Computed values

We ran OFR2 on a neutral cadmium vacancy defect (Vac_{Cd}) (site 2 of 5) in ordered Cd0.875Hg0.125S0.875Se0.125 [Cm] (32-atom cell) (remark: doubtful: the moment doesn't fit the electron count, so bands are partly filled on this k-mesh) and found that its net spin magnetisation per cell is 1.276 Bohr magnetons and its largest atomic spin magnetic moment is 0.217 Bohr magnetons.
When MgHgZn2Te3Se [P1] is calculated with r²SCAN, the hole effective mass (harmonic mean over directions) is 0.243 m_e, the shear modulus (VRH average) is 19.08 GPa, the polycrystalline Young's modulus (Hill) is 50.33 GPa, the mixing energy relative to MgHgZn2Te4 and MgHgZn2Se4 in the I-4 structure is 8.679 meV per atom, the VRH Poisson's ratio is 0.319 and the longitudinal sound velocity vl (polycrystalline) is 3.549 km/s.